Computed values

Task: estimate the r²SCAN+rVV10 (on a learned potential's structures, which DFT didn't relax again where its forces were small, with any size correction from that potential's own relaxations) result for Cs2SnBr6 (cesium hexabromostannate) (space group P63mc, no. 186) (ion: Br, by: vacancy, directions: 1).
Answer: bromine vacancy migration energy 0.95 eV